Computed values

When C at the Σ = 9 (221)[1-10] symmetric tilt grain boundary in fcc Rh (interstitial segregant, 2.31 atoms/nm² of boundary) is calculated with r2SCAN meta-GGA, the minimum C-Rh distance is 1.98 angstrom, the QTAIM (Bader) atomic charge of the C solute is -0.50 e and the GB expansion along the plane normal, referenced to the clean GB is 0.10 angstrom.